crystal, symmetry, method, formation energy per atom [eV atom⁻¹]
B6As, R-3m, r2SCAN meta-GGA, -0.21
intermetallic Li2ZnIn2, R-3m, r2SCAN meta-GGA, -0.20
CrB4, Pnnm, r2SCAN meta-GGA, -0.27
LuOI, P4/nmm, HSE06+D3, -2.87
BaZnAsF, P4/nmm, r2SCAN meta-GGA, -2.12
Zr2SI2, R-3m, r²SCAN+rVV10, -1.32
BeB2C2, Pbcn, r2SCAN meta-GGA, -0.04
ordered CuSe0.75S0.25, P-43m, r2SCAN meta-GGA, -0.21